Computed values

r²SCAN run on Mg4CuO5 (space group I4/mmm), Ag substituting for Cu, 1 in 5 finished: density of states within about 0.4 eV of the Fermi level = 0.097 states/eV per atom, spin polarisation near the Fermi level = -49.56 %, net spin moment of the cell = 4.908 μB, largest spin moment on one atom = 0.713 μB
r2SCAN+SOC run on Ti5Ge3O (space group P63/mcm, No. 193) finished: density of states within about 0.4 eV of the Fermi level = 0.531 states/eV per atom
OFR2 run on InB4P5 (space group Imm2, No. 44), Cd-on-In substitution (Cd_{In}), 1 in 5 finished: density of states within about 0.4 eV of the Fermi level = 0.090 states/eV per atom
PBEsol+SOC run on Fe5GaP (space group P4/mmm, No. 123), neutral Fe antisite on the P site (Fe_{P}), 28-atom cell finished: density of states within about 0.4 eV of the Fermi level = 0.834 states/eV per atom, net spin moment of the cell = 44.17 μB, largest spin moment on one atom = 2.363 μB, largest orbital moment on one atom, in size = 0.060 μB
GGA-PBEsol run on Zr3AlS (space group Cmcm, No. 63) finished: density of states within about 0.4 eV of the Fermi level = 0.696 states/eV per atom
r2SCAN+SOC run on ZrNi2Si3 (space group C2/m, No. 12), Sb-on-Si substitution (Sb_{Si}) (5-fold site), 1 in 24 finished: density of states within about 0.4 eV of the Fermi level = 0.353 states/eV per atom
HSE run on Ru2CoPtAl4 (space group Cmmm, No. 65), neutral Ru antisite on the Pt site (Ru_{Pt}), 32-atom cell finished: density of states within about 0.4 eV of the Fermi level = 0.263 states/eV per atom, spin polarisation near the Fermi level = -8.22 %, net spin moment of the cell = 3.457 μB, largest spin moment on one atom = 1.440 μB
SOGGA run on LaScIn (space group P4/nmm), Zn substituting for In, 1 in 8 finished: density of states within about 0.4 eV of the Fermi level = 1.209 states/eV per atom
r2SCAN+rVV10 run on Zr3Cr8Al (space group P3m1, No. 156), neutral Al antisite on the Cr site (Al_{Cr}) (site 1 of 4), 36-atom cell finished: density of states within about 0.4 eV of the Fermi level = 0.960 states/eV per atom
HSE run on PdIn6 (space group P4/mmm, No. 123), neutral Pd antisite on the In site (Pd_{In}) (site 3 of 3), 28-atom cell finished: density of states within about 0.4 eV of the Fermi level = 0.363 states/eV per atom
GGA-PBEsol run on Sr3RhIn3Sn2 (space group P31m), neutral Sr vacancy, 27-atom cell (remark: doubtful: the average over energy may be far from the value at the Fermi level itself, and can even change the other way) finished: density of states within about 0.4 eV of the Fermi level = 0.593 states/eV per atom
r²SCAN run on RuIrCuAl (space group P4mm, No. 99) finished: density of states within about 0.4 eV of the Fermi level = 0.729 states/eV per atom
GGA-PBEsol run on Ir3Ni5Si8 (space group Cm, No. 8) finished: density of states within about 0.4 eV of the Fermi level = 0.234 states/eV per atom
DFT-LDA run on ZrTiVN3 (space group P3m1, No. 156), C-on-N substitution (C_{N}) (next to 3 Ti and 3 V), 1 in 12 finished: density of states within about 0.4 eV of the Fermi level = 0.465 states/eV per atom
DFT-LDA run on TiPd6In (space group P4/mmm, No. 123), neutral Pd vacancy (V_{Pd}) (next to 2 In, 8 Pd and 2 Ti), 32-atom cell finished: density of states within about 0.4 eV of the Fermi level = 0.461 states/eV per atom
GGA-PBEsol run on SrAg4 (space group Fmmm, No. 69) finished: density of states within about 0.4 eV of the Fermi level = 0.349 states/eV per atom